{"compound": "Rb2IrO2F4", "space_group": "C2/m", "method": "DFT (PBEsol)", "remark": "without LO-TO splitting", "top optical phonon [cm-1]": 842}
{"compound": "Ti3TaC2N2", "space_group": "R-3m", "method": "SevenNet-l3i5 (machine-learned potential)", "remark": "without LO-TO splitting", "top optical phonon [cm-1]": 666}
{"compound": "Sc6RuCo", "space_group": "I4/mmm", "method": "MACE-MPA-0 (machine-learned potential)", "remark": "without LO-TO splitting", "top optical phonon [cm-1]": 223}
{"compound": "TaSn2S4Se2", "space_group": "Cm", "method": "rVV10", "remark": "without LO-TO splitting", "top optical phonon [cm-1]": 314}